Calculated properties

GaSn in P-6m2 by HSE06 hybrid DFT -> calculated band gap 0.00 eV